Compound & Symmetry & Theory & Static dielectric constant \\
\hline
Fr$_{2}$Li$_{3}$Cl$_{5}$ & C2/m, No. 12 & GGA-PBEsol & 10.5 \\